DFT results

Crystal, Space group, Case, Method, Remark, Result, measured
MgNb₂O₆, "Amm2, #38", -, HSE06, -, ρ 3.313 g cm⁻³; mean nearest-neighbour distance 1.854 Å; lattice constant a 5.484 Å; b 5.506 Å; c-axis lattice parameter 10.16 Å; average distance from the Nb site to its first coordination shell 1.881 Å, "MgNb2O6 (columbite, Pbcn): density 5.04 g/cm³"
LaCePt₂In₆, "Amm2, #38", -, PBEsol, -, ρ 9.499 g cm⁻³; mean nearest-neighbour distance 2.788 Å; lattice constant a 6.218 Å; b 6.215 Å; c-axis lattice parameter 12.29 Å; average distance between La and its 12 nearest neighbours 3.427 Å, -
AlGaN2, P3m1, 4 + 4 superlattice, r2SCAN, -, ρ 4.755 g cm⁻³; mean nearest-neighbour distance 1.910 Å; lattice constant a 3.145 Å; c-axis lattice parameter 20.34 Å; average distance between Al and its 4 nearest neighbours 1.904 Å; average distance between Ga and its 4 nearest neighbours 1.936 Å, -
Mg₃HgSSe₃, "Amm2, #38", -, HSE06, -, ρ 4.303 g cm⁻³; mean nearest-neighbour distance 2.528 Å; lattice constant a 4.216 Å; b 8.389 Å; c-axis lattice parameter 11.84 Å; average distance between Mg and its 4 nearest neighbours 2.553 Å, -
Ti₂CoP, "Amm2, #38", -, PBEsol, -, ρ 5.750 g cm⁻³; mean nearest-neighbour distance 2.379 Å; lattice constant a 3.531 Å; b 3.326 Å; c-axis lattice parameter 9.130 Å; average distance from the Ti site to its first coordination shell 2.663 Å, -
Nb₅W, "C2/m, #12", -, PBEsol, doubtful, ρ 10.47 g cm⁻³, -
ordered Zn₀.₅Cd₀.₅At₂, "I4̄, #82", 1/1 SL, r2SCAN, -, ρ 6.360 g cm⁻³; mean nearest-neighbour distance 2.753 Å; lattice constant a 6.610 Å; c-axis lattice parameter 12.16 Å; average distance between Zn and its 4 nearest neighbours 2.722 Å; average distance between Cd and its 4 nearest neighbours 2.908 Å, -
CaWO₄, "I4₁/amd, #141", -, r2SCAN, -, ρ 5.252 g cm⁻³; mean nearest-neighbour distance 1.882 Å; lattice constant a 7.391 Å; c-axis lattice parameter 6.666 Å; shortest interatomic distance involving W 1.787 Å, "CaWO4 (tetragonal, I41/a): density 6.12 g/cm³ (293 K, X-ray density)"
BaMg₂AsSb, "P3m1, #156", -, r2SCAN, -, ρ 4.274 g cm⁻³; mean nearest-neighbour distance 2.884 Å; lattice constant a 4.638 Å; c-axis lattice parameter 7.978 Å; mean Ba-site bond distance (CN = 6) 3.444 Å, -
Hf₂Ta₃NbC₄, "C2, #5", -, r2SCAN, -, ρ 12.59 g cm⁻³; mean nearest-neighbour distance 2.197 Å; lattice constant a 5.402 Å; b 9.845 Å; c-axis lattice parameter 5.401 Å; angle between the a and c axes of the conventional cell 107.0 degrees, -
Ti₆Nb₃Ni₂Pd, "Cmmm, #65", -, r2SCAN, -, ρ 6.960 g cm⁻³; mean nearest-neighbour distance 2.684 Å; lattice constant a 4.434 Å; b 13.31 Å; c-axis lattice parameter 6.386 Å; average distance between Pd and its 8 nearest neighbours 2.711 Å, -
Mg2Y2LuIn, P-3m1, -, r2SCAN, -, ρ 5.428 g cm⁻³; mean nearest-neighbour distance 3.168 Å; lattice constant a 5.299 Å; c-axis lattice parameter 6.494 Å; average distance between Y and its 8 nearest neighbours 3.255 Å; average distance between Lu and its 8 nearest neighbours 3.228 Å, -
ordered CdTe₀.₅Se₀.₅, "P4̄m2, #115", -, PBEsol, -, ρ 5.739 g cm⁻³; mean nearest-neighbour distance 2.696 Å; average distance between Te and its 4 nearest neighbours 2.793 Å; average distance between Se and its 4 nearest neighbours 2.663 Å, -
Hf2P2Se, P-3m1, -, r2SCAN, -, ρ 7.843 g cm⁻³; mean nearest-neighbour distance 2.626 Å; lattice constant a 4.078 Å; c-axis lattice parameter 7.318 Å; mean P-site bond distance (CN = 4) 2.563 Å, -
Hf3Nb3Au2, R32, -, r2SCAN, -, ρ 13.29 g cm⁻³; mean nearest-neighbour distance 2.736 Å; lattice constant a 7.497 Å; c-axis lattice parameter 9.303 Å; average distance between Nb and its 14 nearest neighbours 3.091 Å; average distance between Hf and its 14 nearest neighbours 3.099 Å, -
Li₂MgHgF₆, "R3, #146", -, r2SCAN, -, ρ 5.290 g cm⁻³; mean nearest-neighbour distance 1.964 Å; lattice constant a 5.228 Å; c-axis lattice parameter 14.04 Å; mean Li-site bond distance (CN = 6) 2.055 Å, -